Simulation summary

Crystal  Symmetry  Method  Theoretical E_gap [eV]
GaScO3  No. 160  SCAN  2.51